At the BLYP level, CuAuV2O6 (space group R3, No. 146) shows an E_form of -1.7 eV/atom. According to WC, SrAgSi (space group P63/mmc, No. 194) has an E_form of -0.4 eV/atom.